First-principles data

With mBEEF, we obtain for Ca3SrS4 [No. 123] a calculated min. direct gap of 3.277 eV.